{"formula": "EuMgAl3", "sg": "I-4m2", "xc": "HISS", "remark": "without LO-TO splitting", "ω_max(Γ) [cm⁻¹]": 376}